NaCa2Fe2O5 (C2) was studied in r2SCAN+U, where its cell volume per atom equals 12 Å³/atom.
Within r²SCAN, Hf₂GeSiO₈ (I4̄) is found to have a calculated density of 8.10 g cm⁻³, a formation energy ΔEcp relative to the most competing phases of 41 meV atom⁻¹ and a crystal binding energy relative to isolated atoms of 6.77 eV per atom.